Q: What does HSE06 give for ZrNiAl-type AlPdGd(10-10) surface (thickness t = 12.4 Å)?
A: The magnetization M is 2.48 Bohr magnetons per atom.

Task: estimate the HISS result for a (100) film of Ni5Ge (about 11 Å thick, with Pt for the outermost Ni).
Answer: magnetization M 0.48 Bohr magnetons per atom

Task: estimate the PBEsol result for ordered Fe4NiIn1.5Ga0.5 (space group Pm, #6).
Answer: magnetization M 1.30 Bohr magnetons per atom

Q: What does PBEsol give for FeCoNi2Pt4 (space group I4/mmm)?
A: The magnetization M is 0.99 Bohr magnetons per atom.

Q: What does r2SCAN give for the (110) surface of TiNbMnRu (space group F-43m) (4.3 Å film) (remark: doubtful)?
A: The magnetization M is 0.72 Bohr magnetons per atom.

Task: estimate the HSEsol result for NiIrMo2Ge2(001) surface (space group P-4m2, #115) (thickness t = 18.9 Å).
Answer: magnetization M 0.33 Bohr magnetons per atom

Q: What does HSEsol give for Co8Ta(101) surface (space group I4/mmm, #139) (thickness t = 9.6 Å)?
A: The magnetization M is 1.45 Bohr magnetons per atom.

Q: What does LDA+SOC give for Al12Cr(001) surface (space group Im-3, #204) (thickness t = 7.5 Å)?
A: The magnetization M is 0.06 Bohr magnetons per atom.

Task: estimate the PBEsol result for Co3Ru5(11-20) surface (space group P3m1, #156) (thickness t = 5.3 Å).
Answer: magnetization M 0.64 Bohr magnetons per atom

Task: estimate the PBEsol result for V2UO6 (space group P-31m, #162).
Answer: magnetization M 0.44 Bohr magnetons per atom

Q: What does PBEsol give for Al2Co3Ti(010) surface (space group Cmmm, #65) (thickness t = 6.1 Å)?
A: The magnetization M is 0.00 Bohr magnetons per atom.

Task: estimate the PBEsol result for C14 Fe2Hf(10-10) surface (thickness t = 4.2 Å).
Answer: magnetization M 1.18 Bohr magnetons per atom

Task: estimate the r2SCAN result for FeCr4Nb5(101) surface (space group P4/mmm, #123) (thickness t = 9.0 Å).
Answer: magnetization M 0.70 Bohr magnetons per atom

Task: estimate the r²SCAN+rVV10 result for Ni2Co5Fe(100) surface (space group I4/mmm, #139) (thickness t = 6.9 Å).
Answer: magnetization M 1.75 Bohr magnetons per atom

Task: estimate the PBEsol result for Rh6IrFe2(100) surface (space group C2/m, #12) (thickness t = 12.4 Å).
Answer: magnetization M 0.64 Bohr magnetons per atom

Q: What does PBEsol give for the (110) surface of CoNiCuAl3 (space group P4mm) (8.1 Å film)?
A: The magnetization M is 0.03 Bohr magnetons per atom.

Q: What does PBEsol give for CoCa2O3 (space group Immm, #71)?
A: The magnetization M is 0.19 Bohr magnetons per atom.

Task: estimate the MVS result for NiCoCaGe2 (space group I-4m2, #119).
Answer: magnetization M 0.27 Bohr magnetons per atom

Task: estimate the r2SCAN result for Rh5Co3Cr (space group Imm2, #44) (remark: doubtful: the cells may be in different spin or electronic states, so their differences needn't come from the stated change).
Answer: magnetization M 1.00 Bohr magnetons per atom

Task: estimate the PBEsol result for the (10-11) surface of Li2UN2 (space group P-3m1) (10.5 Å film).
Answer: magnetization M 0.38 Bohr magnetons per atom

Q: What does HSE06 give for Cu3Au-type Ni3Mn(311) surface (thickness t = 6.3 Å)?
A: The magnetization M is 1.60 Bohr magnetons per atom.

Task: estimate the PBEsol result for FeIrMnGa (space group F-43m).
Answer: magnetization M 1.47 Bohr magnetons per atom

Q: What does PBEsol give for Co4Fe3Ge2(0001) surface (space group P-3m1, #164) (thickness t = 22.1 Å)?
A: The magnetization M is 1.44 Bohr magnetons per atom.

Q: What does PBEsol give for CrTi3N4 (space group Cmmm, #65)?
A: The magnetization M is 0.14 Bohr magnetons per atom.